Simulation summary

## NbI5 in P-1, No. 2
rev-vdW-DF2 results
remark: has imaginary modes
minimum I-Nb distance: 2.660 angstrom